Compound	Symmetry	experiment	Method	Enthalpy of formation [eV atom⁻¹]
tetragonal LaHgBi	P4/nmm	-	optB86b-vdW	-0.68
orthorhombic CaIrSn₂	Cmcm	-	rev-vdW-DF2	-0.48
In3BiSe	P21/m	-	r²SCAN+rVV10	-0.22
tetragonal Ba₄Sn₃O₁₀	I4/mmm	-	DFT (r2SCAN)	-2.53
RbCuGaAlS4	C2/c	-	DFT (r2SCAN)	-1.11
tetragonal RhHg₂	P4/mmm	formation enthalpy -13.6 kcal/mol, or -0.197 eV/atom (vapour pressure)	r²SCAN+rVV10	-0.05
antiperovskite Ca₃SbN	-	-	r²SCAN+rVV10	-1.33
tetragonal TiS	P4/nmm	TiS (NiAs type, P63/mmc): formation enthalpy -271.96 kJ/mol (298 K)	r²SCAN+rVV10	-1.52
monoclinic Ba₈Bi₂O₁₁	P2₁/c	-	DFT (r2SCAN)	-2.43
monoclinic AgSc₂Te₃	C2/m	-	DFT (r2SCAN)	-1.00
Cu16SiB15PSe31	P1	-	r²SCANh	-0.23
monoclinic BiHgO₂Cl	C2/m	-	r²SCAN+D4	-1.02
triclinic Cu₁₆Al₁₆GeTe₁₆S₁₅	P1	-	B3LYP	-0.76
rhombohedral YSi₃	R-3m	-	r²SCAN+rVV10	-0.36
monoclinic Ba₃IrO₆	P2₁/c	-	DFT (r2SCAN)	-2.23
cubic CuZn₄S₄Cl	P2₁3	-	r²SCAN+rVV10	-0.87
crednerite CuMnO₂	-	-	r²SCAN+U	-1.50
rhombohedral KHf₃N₄	R-3m	-	r²SCAN+rVV10	-1.75
orthorhombic Hf₁₀Ta₂Be₄HgSi₈Te₄	Cmmm	-	r²SCAN+rVV10	-0.74
tetragonal TiNi₂Pt₁₀Zn₃	P4/mmm	-	DFT (r2SCAN)	-0.52
monoclinic VTe₂	C2/m	-	r²SCAN+rVV10	-0.45
monoclinic Be₃ReO₃N₂H	Pm	-	r²SCAN+rVV10	-1.91
hexagonal Ti₅CuSb₃	P6₃/mcm	-	DFT (r2SCAN)	-0.55
orthorhombic Rb₂HfO₃	Cmcm	-	DFT (r2SCAN)	-2.71